Calculated properties

crystal & space group & case & method & remark & result & measured \\
\hline
Mg2PbZnTe4 & Pm & +1.5% uniaxial strain along [100], other dimensions held & GGA-PBEsol & - & photon energy at which the absorption coefficient reaches 10 μm⁻¹ 1.879 eV; R(589 nm) 37.75 %; refractive index n (λ = 589 nm) 3.993; 589 nm extinction coefficient 0.855; refractive index n (λ = 193 nm) 1.152; 193 nm extinction coefficient 2.147 & - \\
FrKLaAgCl6 & #216 & - & r²SCAN & - & photon energy at which the absorption coefficient reaches 10 μm⁻¹ 5.176 eV; R(589 nm) 8.066 %; refractive index n (λ = 589 nm) 1.793; 589 nm extinction coefficient 0.000; refractive index n (λ = 193 nm) 2.601; 193 nm extinction coefficient 0.776 & - \\
InNbO4 & P2/c & +1.5% uniaxial strain along [010], other dimensions held & GW (G0W0@HSE06) & - & photon energy at which the absorption coefficient reaches 10 μm⁻¹ 5.548 eV; R(589 nm) 12.86 %; refractive index n (λ = 589 nm) 2.118; 589 nm extinction coefficient 0.000; refractive index n (λ = 193 nm) 3.057; 193 nm extinction coefficient 1.247 & - \\
CuAlS2 & #31 & - & GGA-PBEsol & - & photon energy at which the absorption coefficient reaches 10 μm⁻¹ 2.374 eV; R(589 nm) 27.61 %; refractive index n (λ = 589 nm) 3.177; 589 nm extinction coefficient 0.329 & CuAlS2 (chalcopyrite, I-42d): refractive index = 2.4 \\
Cu2CdSiTe4 & C2 & - & GGA-PBEsol & - & photon energy at which the absorption coefficient reaches 10 μm⁻¹ 1.179 eV; R(589 nm) 37.21 %; refractive index n (λ = 589 nm) 3.846; 589 nm extinction coefficient 1.007; refractive index n (λ = 193 nm) 1.451; 193 nm extinction coefficient 2.257 & - \\
Na2Li2TiS2O2 & #12 & under 8 GPa pressure & HSE & - & photon energy at which the absorption coefficient reaches 10 μm⁻¹ 2.566 eV; R(589 nm) 22.35 %; refractive index n (λ = 589 nm) 2.767; 589 nm extinction coefficient 0.253; refractive index n (λ = 193 nm) 1.820; 193 nm extinction coefficient 0.950 & - \\
ScGeIO6 & #149 & - & M05 & doubtful: the cell's symmetry or starting geometry may have kept it from a lower structure & photon energy at which the absorption coefficient reaches 10 μm⁻¹ 4.274 eV; R(589 nm) 11.94 %; refractive index n (λ = 589 nm) 2.056; 589 nm extinction coefficient 0.000; refractive index n (λ = 193 nm) 2.671; 193 nm extinction coefficient 0.263 & - \\
ZnHF & #31 & lattice fixed to that of MgHF & evGW0@PBEsol & - & photon energy at which the absorption coefficient reaches 10 μm⁻¹ 4.941 eV; R(589 nm) 9.573 %; refractive index n (λ = 589 nm) 1.896; 589 nm extinction coefficient 0.000; refractive index n (λ = 193 nm) 1.482; 193 nm extinction coefficient 1.213 & - \\